Simulation summary

| Compound | Space group | Theory | Mean atomic volume [Å^3/atom] |
|---|---|---|---|
| Sc2SnSb | R-3m | DFT (r2SCAN) | 26 |
| Sc10Ga3Te3 | P-62m | r²SCAN+rVV10 | 21 |
| Rb2BaO2 | P21/c | DFT (r2SCAN) | 26 |
| RuSb12O20 | I23 | DFT (r2SCAN) | 15 |